Q: What does r2SCAN give for an O atom (bonded to 4 In; 3.34 Å from the defect) at an O vacancy with one H 4.0 Å away (charge -1; as H on metal; the missing O was bonded to 4 In; the metals nearest to the vacant site are In at 1.7 Å, In at 1.9 Å, In at 2.0 Å, Zn at 3.7 Å and Ga at 3.8 Å) in non-crystalline In–Ga–Zn oxide with [In]:[Ga]:[Zn] = 4:1:1 (remark: not checked against measurements; a learned potential made the glass; metals trap two of the electrons, and in HSE06 such forms are almost never as stable as charge +1; without the cell's charged background, about 0.2 eV higher per unit of positive charge; with the core hole its sign may differ)?
A: The initial-state ΔBE(O 1s) vs. the O mean in the defect-free film is 0.42 eV and the initial-state O 1s core-level binding energy shift relative to the same atom in the defect-free structure is 0.01 eV.

Q: What does HSE06 give for Ti on Hf's site next to Y on Hf's site in HfSiO4 (I41/amd) (charge 0, spin 1/2, about C1 symmetry, nucleus: O with 1 Si at 1.67 Å, 1 Ti at 2.04 Å and 1 Hf at 2.69 Å, 2.21 Å from the atom with the most spin)?
A: The ¹⁷O hyperfine coupling (Axx + Ayy + Azz)/3 is -65.8 MHz, the ¹⁷O anisotropic hfi parameter (A∥ − a)/2 is -69.2 MHz, the CQ(¹⁷O) is 7.34 MHz, the asymmetry parameter of the electric-field-gradient (EFG) tensor is 0.74, the spin density integrated over the atom's Voronoi cell is 0.426 electrons and the net s-electron spin within the atom's projector augmented-wave sphere is 0.011 electrons.

Q: What does r2SCAN on PBEsol geometries give for randomly placed Mo atoms on Ni sites in NiAl (Pm-3m) (11.8 per 100 lattice sites, or 24% of the Ni sites)?
A: The density of states at the Fermi level is 0.45 states/(eV atom).

Task: estimate the dielectric-dependent r2SCAN hybrid on r2SCAN geometries result for O on C's site at the Frank partial of interstitial type in C (Fd-3m) (Burgers vector 1/3⟨111⟩, line along ⟨110⟩, fault plane (111), core structure: 5/7 ring, with every atom fourfold, one defect per 10.1 Å of line) (remark: the same calculation in r2SCAN missed its lab check in Si).
Answer: defect–dislocation interaction energy at defect charge q = 0, with attraction counted as positive 4.76 eV

Q: What does transition-state theory on r2SCAN+rVV10 with rev-vdW-DF2's prefactor give for a single Os atom adsorbed on clean RuAl(110) (remark: this method missed its lab check on barriers; the program warned about an electronic state; the slab's magnetism may be an artefact)?
A: The single-path hopping rate in the most favorable direction at 25 °C is 2e-06 s⁻¹, the single-path hopping rate in the most favorable direction at 100 °C is 0.0082 s⁻¹, the single-path hopping rate in the most favorable direction at 250 °C is 110 s⁻¹ and the single-path hopping rate in the most favorable direction at 400 °C is 21000 s⁻¹.

Task: estimate the LAK on r2SCAN geometries result for an In atom (bonded to 6 O at 2.11 to 2.29 Å) (the lower in coupling of 2 such) in amorphous indium-gallium oxide (3:1 In:Ga) (defect-free, quenched sample 5) (remark: such values missed their lab check, which had only other elements; a learned potential made the glass).
Answer: ¹¹⁵In C_Q 114 MHz

Q: What does r2SCAN ΔSCF give for an added C atom (bonded to 1 Ta at 1.82 Å and 2 Al at 1.94 to 2.10 Å; 2.1 Å into the amorphous Al2O3 from the electrode's outer plane) at C on O's site (2.1 Å into the amorphous Al2O3 from the electrode's outer plane) in a stack of amorphous Al2O3 between TaN(001) electrodes with 4.8 more O per nm² (remark: atoms' shifts narrowly missed their lab check; one small model of the interface; the stack has a lower, rebuilt form; the oxide's binding energies are probably too high)?
A: The C 1s CEBE (zero at EF, scale calibrated to one measured line) is 280.78 eV.

Task: estimate the HSE06//r2SCAN+rVV10 result for the reaction O(surface) + 2 HF(g) → 2 F(surface) + H2O(g) on (001) face of fluorinated anatase TiO2 (terminal F: 4.7 per nm²) after 0.8 O per nm² were each replaced by 2 F atoms (1.28 nm² cell) (remark: not checked against measurements; a rebuilt layer, which a real surface needn't reach).
Answer: coverage-averaged reaction energy, 0 → this coverage -1.14 eV